DFT results

Formula & Space group & Case & Method & Remark & Result \\
\hline
GaN & - & pair made of S substituting for N and a H interstitial, spin state with total moment 0 μB for defect charge +2 and 1 μB for defect charge +1 & r²SCAN & one charge is never the lowest (negative U); the pair isn't bound at some charges; from an extrapolated curve; such barriers missed their lab check, and real ones can be far lower & classical capture barrier from the configuration-coordinate curves (electron capture at charge +2) 0.17 eV; Marcus capture barrier (electron capture at charge +2) 0.18 eV; Marcus capture barrier (hole capture at charge +1) 0.69 eV \\
F/a-HfO$_{2}$ at 6.7 F atoms nm⁻² & - & surface Hf atom (bonded to 5 O and F, and to N of the adsorbate; 3.4 Å below the adsorbate-free surface's top heavy atom) beside intact adsorbed NF3, adsorbed at an areal density of 0.84/nm² & PBEsol ΔSCF on r²SCAN+rVV10 geometries & its lab check passed, but had no case like this; one small patch, and a learned potential made the glass; the surface is metastable, as it has a lower form; its calibration, in a metal, may not carry over; at best metastable, as a reacted form is lower; less sure for a transition metal in a compound & core-level Hf 4f7/2 binding energy (from the vacuum level of the adsorbate-free surface, calibrated to one measured line) 22.19 eV \\
CoSi$_{2}$ & Fm$\bar{3}$m & F randomly substituted for Co, 2.9 defects per 100 lattice sites, i.e. 9% of the Co sublattice & GGA-PBEsol & many defects may have changed form on relaxing; not fully relaxed & shortest distance from F to the nearest F 4.66 Å; shortest distance from F to the nearest Co 2.80 Å; shortest distance from F to the nearest Si 1.76 Å; shortest distance from Co to the nearest Co 3.62 Å; shortest distance from Co to the nearest Si 2.18 Å; shortest distance from Si to the nearest Si 2.43 Å \\
rutile SnO$_{2}$ & - & Cr substituting for Sn, charge -1, spin 3/2, about D2h symmetry, nucleus: Cr with 6 O at 2.02 to 2.03 Å, part of the defect and with the most spin & HSE06 & transition-metal guests' couplings missed their lab check; the orbital term is left out, and may be large & isotropic ⁵³Cr hyperfine coupling a 31.2 MHz; axial ⁵³Cr hyperfine coupling b (A∥ = a + 2b) 1.06 MHz \\
quartz (SiO$_{2}$) & P3$_{2}$21 & pair made of C substituting for Si and F substituting for O, spin-polarized, total moment 0 μB at charge state +1 and 1 μB at charge state 0, not the lowest-energy structure but a metastable one at charge state +1 & r²SCAN & it has rearranged away from the named sites; the carrier changes its orbital on the way; such barriers missed their lab check, and real ones can be far lower & Marcus capture barrier (electron capture at charge +1) 0.01 eV; classical capture barrier from the configuration-coordinate curves (hole capture at charge 0) 0.32 eV; Marcus capture barrier (hole capture at charge 0) 0.37 eV \\
hydrogen-terminated silicon (100)-(2×1) with one hydrogen atom at each end of every dimer & - & band of the C-C stretch of CH bonded to two C (mixed with the bend of CH bonded to two C; the highest in wavenumber of 4 such; 2 modes per cell) at the reacting site after the step Si-H* + SiPh(OMe)3 → Si-SiPh(OMe)2* + MeOH, cell area 1.2 nm² & GGA-PBEsol & the product may have lower forms & harmonic wavenumber (intensity-weighted mean) 1592 cm-1 \\
a-In–Ga–Zn–O with cation ratio In:Ga:Zn = 3:2:1 & - & In atom (bonded to 6 O; 2.85 Å from the defect) at an O vacancy (charge +2; the missing O was bonded to 1 In and 2 Ga; nearest metals In at 2.3 Å, Ga at 2.3 Å, Ga at 2.4 Å, In at 2.9 Å and In at 3.4 Å) & r²SCAN & such values missed their lab check, which had only other elements; a learned potential made the glass; includes a lasting rearrangement of the glass & quadrupole coupling C_Q of ¹¹⁵In -212 MHz; field-gradient asymmetry η 0.33 \\
Nb$_{2}$N & P$\bar{3}$1m & vacancy-mediated Zn diffusion, Nb sublattice, paired with V_Nb, rich limits at the elemental references or the onset of spontaneous vacancy formation, other compounds not considered & r²SCAN & this method missed its lab check; diffusion in real samples may be far faster & activation energy of diffusion with equilibrium vacancies (Nb-rich) 5.86 eV; activation energy of diffusion with equilibrium vacancies (N-rich) 4.28 eV \\
short-circuited TiN(111)/wz-Al$_{0.67}$Sc$_{0.33}$N(0001)/TiN(111) heterostructure with each electrode terminated by its Ti plane & - & 8 cation planes thick, ordered alloy with zigzag chains of the rarer cation, rock-salt TiN strained to fit the film, single domain, with Si in place of all the outermost cations at its top interface & LDA on r²SCAN+rVV10 geometries & not checked against measurements; the electrode is strained by up to 5.6%; an interface reacted; carriers spilled into the film in r2SCAN+rVV10, so barriers and fields reflect a pinned band edge, not the interface & difference between the polarities in the two interfaces' mean electron barrier (polarized up minus down) 0.45 eV \\
individual Ti atom on the (110) surface of Ag & - & - & GGA-PBEsol & the same calculation in r2SCAN+rVV10 missed its lab check on barriers; the adatom is metastable, as it's lower once it enters or rearranges the surface & hopping diffusion barrier in the second easiest direction 1.564 eV; barrier for exchange with a surface atom 0.217 eV \\
gas-phase dissociative electron attachment e⁻ + AlCl2(iPr-amd) → AlCl2⁻ + iPr-amd & - & iPr-amd: N,N'-diisopropylacetamidinato & r²SCAN-D4//ωB97X-D3(BJ) & not checked against measurements & thermochemical threshold energy at 0 K 3.10 eV \\
restructured variant of non-crystalline Si$_{3}$N$_{4}$ carrying both NH and F & - & one impact of a neutral 5 eV O atom, incident at 0° to the surface normal, trajectory 1.77 Å from H (height 0.7 Å above the top) and 1.30 Å from a top-level N, 0 K slab, depth zero at the host's highest atom and increasing inward & r²SCAN molecular dynamics & the total energy wasn't well conserved; one trajectory, not a mean; a learned potential made the glass & kinetic energy of the slab (at 44.6 fs) 3.31 eV; kinetic energy of the slab (at 60.2 fs) 2.87 eV; kinetic energy of the slab (at 86.2 fs) 3.05 eV; kinetic energy of the slab (at 125.1 fs) 2.88 eV; kinetic energy of the slab (at 190.5 fs) 2.65 eV; kinetic energy of the slab (at 231.2 fs) 2.34 eV \\